Simulation summary

According to r²SCAN+rVV10, Th8FeCo6NiSb8 in F-43m has an E$_{form}$ of -0.67 eV per atom. According to r²SCAN, Ba$_{2}$MoO$_{5}$ in #62 has a ρ of 6.12 g cm⁻³, a signed distance to the hull of all other phases (positive above) of -31 meV per atom and an atomisation energy per atom of 5.81 eV per atom. According to r²SCAN, ordered CuSe$_{0.5}$S$_{0.5}$ in #160 has an atomic volume of 18.1 A^3/atom. When TaBe2 (Fd-3m) is measured, the density is 8.95 g/cm³. At the r²SCAN level, cubic Laves phase TaBe$_{2}$ shows a ρ of 9.60 g cm⁻³, a signed distance to the hull of all other phases (positive above) of 30 meV per atom, an atomisation energy per atom of 5.38 eV per atom and a DOS at E$_{F}$ of 0.41 per eV per atom. According to r²SCAN+rVV10, the (100) surface of BeAl2SeS3 in Pnma has a surface energy per unit area of 0.29 J m⁻². According to GGA-PBEsol, YPd2Si in Pnma has an atomic volume of 17.1 A^3/atom. At the r²SCAN level, the (0001) surface of NaTh2S3 in P63/mmc (another cut) shows a surface energy per unit area of 0.62 J m⁻². According to a learned potential, on slabs that it relaxed and DFT didn't, CsCuTeS$_{7}$ in #4 has a Wulff-averaged surface energy from slabs optimized by a machine learning interatomic potential without DFT relaxation of 0.14 J m⁻², a Wulff area fraction of the main facet family from slabs relaxed with a machine-learning potential but not with DFT of 28 %, an equilibrium morphology flatness from MLFF-optimised slabs without DFT re-optimisation of 1.2, an elongation of the equilibrium crystal shape from slabs relaxed with a machine-learned potential rather than DFT of 1.14 and a Wulff shape sphericity (MLIP-relaxed slabs, no DFT relaxation) of 0.90.